Simulation summary

Within GGA-PBEsol, cubic Co1 Mg1 Rh1 Si1 [#216] is found to have a cell volume per atom of 12 Å³/atom.